DFT results

Co4NiAl5 in P4/m | MEAM (force field) | mean atomic volume 12 Å3/atom